1. In5As3S2O (space group Pmm2): PBEsol (remark: doubtful: the cell and its end members may not have kept one structure) energy of mixing from In5As3S3 and In5As3O3 in the Pmm2 structure -8.499 meV/atom